Task: estimate the r2SCAN result for CoFeP6 (C2/m).
Answer: 11 component of the elastic stiffness tensor in Voigt notation 305 GPa, 12 component of the elastic stiffness tensor in Voigt notation 64.7 GPa, 13 component of the elastic stiffness tensor in Voigt notation 70.9 GPa, 22 component of the elastic stiffness tensor in Voigt notation 304 GPa, 23 component of the elastic stiffness tensor in Voigt notation 68.4 GPa and 33 component of the elastic stiffness tensor in Voigt notation 295 GPa

Task: estimate the r²SCAN+rVV10 result for CaBaAsI (R3m).
Answer: m_e* 0.46 m_e

Q: What does r2SCAN give for PtMnCaGe2 (I-4m2)?
A: The plasma frequency is 2.58 eV, the rms Fermi velocity ⟨v_F²⟩^(1/2) is 3.92 ×10⁵ m/s, the figure of merit ρ_0λ is 31.3 ×10⁻¹⁶ Ω m², the minimum plasma frequency is 2.15 eV, the largest principal plasma frequency is 2.77 eV and the ρλ along the most favorable axis is 27.4 ×10⁻¹⁶ Ω m².

Task: estimate the r²SCAN+rVV10 shifted to the HSE06 gap result for CuAu-ordered InCuTe2.
Answer: calculated onset energy in excess of the band gap E_g 0.03 eV, absorption threshold for vertical transitions at α = 10 μm⁻¹ 1.89 eV, linear absorption coefficient (direct transitions, 589 nm) 15 per μm and ideal solar cell efficiency η (thickness L = 0.5 μm, direct absorption) 27.3 %

Task: estimate the r2SCAN result for Zr2Ga3 (Fdd2).
Answer: bulk modulus B 122 GPa

Q: What does r²SCAN+U shifted to the HSE06 gap give for Ba2CoUO6 (Fm-3m)?
A: The n(0) is 2.12, the high-frequency dielectric constant is 4.49, the RI at 589 nm is 2.18, the Abbe number is 23, the absorption threshold for vertical transitions at α = 1 μm⁻¹ is 3.84 eV and the calculated onset energy in excess of the band gap E_g is 0.87 eV.

Task: estimate the r2SCAN result for Mn2WHf (P4/mmm).
Answer: enthalpy of formation 0.05 eV per atom

Task: estimate the r2SCAN result for RhMnZrHf (F-43m).
Answer: reflectance at a wavelength of 450 nm 54 %, reflectance at a wavelength of 550 nm 52 %, reflectance at a wavelength of 633 nm 55 % and reflectance at a wavelength of 650 nm 56 %